1. LiNbCoAl (F-43m, cubic): DFT-LDA hole mass (harmonic mean over directions) 0.346 m_e
2. double perovskite La2FeCoO6 (R-3, rhombohedral), ε_[0001] = -1.5%, uniaxial: SCAN largest spin moment on one atom 3.965 μB
3. RhAgP2O8 (C2/m, monoclinic): MS-PBEl net moment 0.1 μB per atom
4. C16H10HgN4O2 (P-1, triclinic), at 2 gigapascals: rVV10 computed smallest direct gap 1.551 eV
5. ZnNi3S4 (P-43m, cubic): DFT (PBEsol) bulk modulus 52 GPa
6. PtAgRu6 (P4/mmm), on the lattice of PtAgCu6: BEEF-vdW density of states within about 0.2 eV of the Fermi level 1.265 states/eV per atom
7. wolframite-type MgWO4 (P2/c), +0.5% biaxial strain in the (001) plane: HSE06 hybrid DFT mean electron mass 2.10 electron masses
8. Sc3Pb7 (Cmmm): PET-OMat-S (machine-learned potential) lowest optical phonon at the zone centre (negative if imaginary) 20.35 cm⁻¹
9. TiNiSn (F-43m, cubic), with the lattice vectors of ZrNiSn: DFT (PBEsol) mean distance to the nearest neighbour 2.628 Å, mean distance from the Ti site to its 4 nearest neighbours 2.628 Å
10. RbKNaSb (P-6m2): DFT (PBEsol) bulk modulus 14 GPa
11. Hf5Cd3 (P4/mmm, tetragonal): PET-OMat-S (machine-learned potential) bulk modulus 84 GPa
12. RuCuAl4 (P4/mmm), +2.25% biaxial strain in the (001) plane: r2SCAN meta-GGA volume 17 Å³ per atom
13. FeCo3Pd3 (Imm2), at 12 GPa: MACE-MPA-0 (machine-learned potential) volume 12 Å³ per atom
14. BaCa2Cu2Ga2 (R-3m, rhombohedral): optPBE-vdW density of states within about 0.2 eV of the Fermi level 0.787 states/eV per atom
15. RbScTe2 (R-3m, rhombohedral): DFT (PBEsol) energy of formation -1.2 eV per atom
16. ordered Hf0.75Zr0.25O2 (R-3m, rhombohedral): MACE-MPA-0+D3(BJ) (machine-learned potential) elastic constant C44 181.0 GPa, Poisson's ratio (Hill average) 0.315, longitudinal speed of sound in a polycrystal 6.427 km/s, transverse speed of sound in a polycrystal 3.341 km/s, elastic Debye temperature 502.7 K
17. Ti2Fe2In (P4/mbm, tetragonal): r2SCAN meta-GGA (remark: doubtful) density of states within about 0.2 eV of the Fermi level 0.658 states/eV per atom, spin polarisation near the Fermi level -3.89 %, largest spin moment on one atom 2.316 μB
18. BiFe2F9 (P321, trigonal), with the lattice vectors of BiCo2F9: HSE06 hybrid DFT computed band gap 3.7 eV
19. Co2Pd2Cu (I4mm, tetragonal): DFT (PBEsol) (remark: without LO-TO splitting) top optical phonon 276 cm⁻¹
20. InAl5P2As4 (P3m1, trigonal), -1.5% biaxial strain parallel to (0001), zero out-of-plane strain: r2SCAN meta-GGA onset of strong absorption (10 per μm) 3.115 eV, reflectance at 589 nm 27.98 %, refractive index at 589 nm 3.244, extinction coefficient at 589 nm 0.062, refractive index at 193 nm 1.574, extinction coefficient at 193 nm 2.861
21. Ni2SnSb (P-6m2, hexagonal): r2SCAN meta-GGA density of states within about 0.2 eV of the Fermi level 0.477 states/eV per atom, mean Fermi velocity 6.779 10⁵ m/s
22. ZrGeO4 (I4_1/a, tetragonal), applied [100]–[001] shear of +2.25%: mBJ (remark: doubtful) hole mass (harmonic mean over directions) 1.732 m_e
23. MnPt2 (I41/amd): MACE-MPA-0 (machine-learned potential) bulk modulus 193 GPa
24. MnCo2Al4 (R-3m, rhombohedral): HSE06 hybrid DFT net moment 0.5 μB per atom